{"formula": "NiAl8Ge", "sg": "P4/mmm", "xc": "r2SCAN meta-GGA", "ρ [g/cc]": 3.77, "formation energy ΔEcp relative to the most competing phases [meV atom⁻¹]": 101, "cohesive energy Ec [eV atom⁻¹]": 3.79, "N(EF) [per eV per atom]": 0.35}
{"formula": "Hg1 Mg2 Pt1", "sg": "Fm-3m, no. 225", "xc": "r2SCAN meta-GGA", "ρ [g/cc]": 10.55, "formation energy ΔEcp relative to the most competing phases [meV atom⁻¹]": 38, "cohesive energy Ec [eV atom⁻¹]": 2.93, "N(EF) [per eV per atom]": 0.29}
{"formula": "alpha-ThSi2-type lanthanum disilicide", "xc": "r2SCAN meta-GGA", "ρ [g/cc]": 4.93, "N(EF) [per eV per atom]": 0.44, "observed": "density = 5 g/cm³ (tetragonal, ThSi2 type)"}
{"formula": "B4 La1 Mn1", "sg": "Cmmm, no. 65", "xc": "r2SCAN meta-GGA", "ρ [g/cc]": 5.94, "formation energy ΔEcp relative to the most competing phases [meV atom⁻¹]": 94, "cohesive energy Ec [eV atom⁻¹]": 5.77, "N(EF) [per eV per atom]": 0.18}
{"formula": "Li4ON2", "sg": "Immm", "xc": "r2SCAN meta-GGA", "ρ [g/cc]": 1.88, "cohesive energy Ec [eV atom⁻¹]": 3.58, "N(EF) [per eV per atom]": 0.071}
{"formula": "B10 C10 Cu4 I5 Li1 N10", "sg": "Pm, no. 6", "xc": "r2SCAN+rVV10", "ρ [g/cc]": 3.56, "formation energy ΔEcp relative to the most competing phases [meV atom⁻¹]": 32, "cohesive energy Ec [eV atom⁻¹]": 6.12}
{"formula": "Ba1 La2 Mn1 S4 Se1", "sg": "I4/mcm, no. 140", "xc": "r2SCAN meta-GGA", "ρ [g/cc]": 4.94, "formation energy ΔEcp relative to the most competing phases [meV atom⁻¹]": 2, "cohesive energy Ec [eV atom⁻¹]": 5.24}
{"formula": "KVMoO6", "sg": "R3m", "xc": "r2SCAN+rVV10", "ρ [g/cc]": 4.08, "formation energy ΔEcp relative to the most competing phases [meV atom⁻¹]": 89, "cohesive energy Ec [eV atom⁻¹]": 5.51}
{"formula": "Cs8 Mg3 Te16 Zn9", "sg": "P2, no. 3", "xc": "r2SCAN meta-GGA", "ρ [g/cc]": 4.84, "formation energy ΔEcp relative to the most competing phases [meV atom⁻¹]": -1, "cohesive energy Ec [eV atom⁻¹]": 2.63}
{"formula": "La4 Nb4 O27 W5", "sg": "Cmmm, no. 65", "xc": "r2SCAN meta-GGA", "ρ [g/cc]": 6.91, "cohesive energy Ec [eV atom⁻¹]": 6.79, "N(EF) [per eV per atom]": 0.237}
{"formula": "CoBe4B", "sg": "R3m", "xc": "r2SCAN meta-GGA", "ρ [g/cc]": 4.01, "cohesive energy Ec [eV atom⁻¹]": 4.57}
{"formula": "Al2 N1 Si1 Zr5", "sg": "Cc, no. 9", "xc": "r2SCAN meta-GGA", "ρ [g/cc]": 5.68, "formation energy ΔEcp relative to the most competing phases [meV atom⁻¹]": 52, "cohesive energy Ec [eV atom⁻¹]": 5.93, "N(EF) [per eV per atom]": 0.46}
{"formula": "Cd1 Se2", "sg": "Pnnm, no. 58", "xc": "r2SCAN+rVV10", "ρ [g/cc]": 5.97, "cohesive energy Ec [eV atom⁻¹]": 2.67}
{"formula": "Cu1 O8 P2 Sr2", "sg": "C2/m, no. 12", "xc": "r2SCAN+U", "ρ [g/cc]": 3.85, "formation energy ΔEcp relative to the most competing phases [meV atom⁻¹]": -9}
{"formula": "Cl1 Hf1 K2 Te2", "sg": "P-3m1, no. 164", "xc": "DFT (PBEsol)", "ρ [g/cc]": 5.11, "formation energy ΔEcp relative to the most competing phases [meV atom⁻¹]": 33, "N(EF) [per eV per atom]": 0.35}
{"formula": "MgNb2O6", "sg": "Pbcn", "xc": "r2SCAN meta-GGA", "ρ [g/cc]": 4.98, "formation energy ΔEcp relative to the most competing phases [meV atom⁻¹]": -57, "cohesive energy Ec [eV atom⁻¹]": 6.51, "observed": "density = 4.99 g/cm³ (magnocolumbite)"}
{"formula": "Mo1 Si2 V5", "sg": "P-4m2, no. 115", "xc": "r2SCAN meta-GGA", "ρ [g/cc]": 6.46, "formation energy ΔEcp relative to the most competing phases [meV atom⁻¹]": 2, "cohesive energy Ec [eV atom⁻¹]": 5.30, "N(EF) [per eV per atom]": 1.12}
{"formula": "P8 Sn3 Zn6", "sg": "P-4m2, no. 115", "xc": "r2SCAN meta-GGA", "ρ [g/cc]": 4.57, "formation energy ΔEcp relative to the most competing phases [meV atom⁻¹]": 73, "cohesive energy Ec [eV atom⁻¹]": 2.89, "N(EF) [per eV per atom]": 0.05}
{"formula": "K5Ni2O4F", "sg": "P4/ncc", "xc": "r2SCAN+U", "ρ [g/cc]": 2.72, "formation energy ΔEcp relative to the most competing phases [meV atom⁻¹]": 40}
{"formula": "MgAl3NOF12", "sg": "Cm", "xc": "r2SCAN+rVV10", "ρ [g/cc]": 2.56, "formation energy ΔEcp relative to the most competing phases [meV atom⁻¹]": 5, "cohesive energy Ec [eV atom⁻¹]": 5.07}
{"formula": "La2 P2 Pt1", "sg": "Pnma, no. 62", "xc": "r2SCAN meta-GGA", "ρ [g/cc]": 7.30, "formation energy ΔEcp relative to the most competing phases [meV atom⁻¹]": 110, "cohesive energy Ec [eV atom⁻¹]": 5.62, "N(EF) [per eV per atom]": 0.08}
{"formula": "Br9 Rb3 Sb2", "sg": "P-3c1, no. 165", "xc": "r2SCAN+rVV10", "ρ [g/cc]": 4.05, "formation energy ΔEcp relative to the most competing phases [meV atom⁻¹]": 7, "cohesive energy Ec [eV atom⁻¹]": 2.81}
{"formula": "B8 Ti1 V5", "sg": "P-4m2, no. 115", "xc": "r2SCAN meta-GGA", "ρ [g/cc]": 5.38, "formation energy ΔEcp relative to the most competing phases [meV atom⁻¹]": 16, "cohesive energy Ec [eV atom⁻¹]": 6.47, "N(EF) [per eV per atom]": 0.29}
{"formula": "Sc2Mo3O12", "sg": "R-3c", "xc": "r2SCAN meta-GGA", "ρ [g/cc]": 2.91, "formation energy ΔEcp relative to the most competing phases [meV atom⁻¹]": -67, "cohesive energy Ec [eV atom⁻¹]": 6.14}